formula, space group, case, theory, remark, result
Sc7RuN8, P4/mmm, far configuration, r²SCAN, -, DOS near EF (about ±0.4 eV) 0.172 states/eV per atom; spin polarization P close to the Fermi level -59.27 %; net spin magnetization integrated over the cell 1.984 μB; max. atomic spin moment ms 0.692 μB; pair interaction energy (negative = attractive) 0.314 eV
Y8GaGe3Te4, R-3m, "neutral Ge_Te defect (site 1 of 2), supercell size: 32 atoms", HSE, -, DOS near EF (about ±0.4 eV) 0.338 states/eV per atom
LiAgPbMnCl6, R3, -, HSE, -, formation enthalpy -1.3 eV/atom
Cs2ZrBr5I, I4mm, "neutral Li_i defect, 36-atom host supercell, chemical potentials taken from the elemental phases", HSE, doubtful: it includes the strain energy of another functional's geometry, ΔEf -0.4 eV
ordered Ga0.5Al0.5Cl2, P2_1/c, "O_Cl defect (site 2 of 4), 1 of 16 replaced", SevenNet-0 (machine-learned potential), doubtful: it includes the strain energy of another functional's geometry, substitution energy E_sub -0.7 eV
SrB2C2, P4/mbm, -, r²SCAN, -, formation enthalpy -0.4 eV/atom
Y4Ni2Ru2Ga, Cm, -, GGA-PBEsol, -, cell volume per atom 19 Å³/atom
nickel disilicide, Fm-3m, "Pt_Si defect, 1 of 32 replaced", HSE, -, substitution energy E_sub -1.9 eV
Ni8P, I4/mmm, "Pt substituting for Ni (next to 11 Ni and 1 P), 1 in 24", GGA-PBEsol, -, substitution energy E_sub -0.1 eV
ZrNb2Mo, P4/mmm, "(110) surface, d_slab = 9.1 Å", HSE03, -, calculated bandgap energy 0.0 eV
RuB, -, "(11-20) film, about 7 Å thick", rev-vdW-DF2, -, DOS near EF (about ±0.2 eV) 0.562 states/eV per atom
TlI3, Pnma, "(001) surface, 19.1 Å film", WC, -, valence band maximum below the vacuum level 5.9 eV